{"formula": "SbSe2", "sg": "P-3m1, #164", "case": "sheet, 2-layer slab", "xc": "r2SCAN+D3(BJ)", "density of states within about 0.2 eV of the Fermi level [states/eV per atom]": 0.531}